First-principles data

O-site Cl dopant in amorphous InGaZnO (In/Ga/Zn = 2/1/1), O site with initial bond lengths O–Ga = 1.86 and 1.88 Å, O–Zn = 2.10 Å, O–In = 2.14 Å by HSE06 (relaxed in HSE06) (remark: a learned potential made the glass; not checked against measurements; one site in one model) => Fermi level, counted upwards from the conduction band minimum, at which the ion takes two electrons and parts into a neutral O vacancy and a distant ion (charge +1) 0.07 eV
4H-silicon carbide (space group P6₃mc), substitutional titanium impurity at the silicon site paired with a native carbon interstitial, 4H polytype, charge -1, spin 1/2, on the quasi-cubic site of Si, about Cs symmetry, nucleus: C with 1 C at 1.38 Å, 2 Si at 1.80 to 1.81 Å and 1 Ti at 2.08 Å, 1.38 Å from the atom with the most spin by r²SCAN on HSE06 geometries (remark: in a test radical the isotropic part was over 25% off the all-electron value) => isotropic HFCC for ¹³C -8.15 MHz, anisotropic ¹³C HFC A_aniso (A∥ = A_iso + 2A_aniso) 7.42 MHz
amorphous ternary oxide containing gallium and zinc in a mole ratio of 2 to 1, O atom (bonded to 3 Ga; to 2 Ga and 1 Zn without the defect; 3.98 Å from the defect) at an O vacancy (charge 0; the missing O was bonded to 2 Ga and 1 Zn; nearest metals Ga at 1.4 Å, Ga at 1.6 Å, Zn at 2.4 Å, Ga at 3.1 Å and Ga at 3.3 Å) by LAK on r²SCAN geometries (remark: such values missed their lab check; a learned potential made the glass) => ¹⁷O quadrupole coupling C_Q (eQV_zz/h) 3.91 MHz
gaseous P(SiH3), name: (silyl)phosphorus by binary-encounter-Bethe (BEB) theory on Hartree-Fock orbitals with an ωB97M-V threshold (remark: this method missed its lab check) => maximum total electron ionization cross section σ_max 8.57 Å²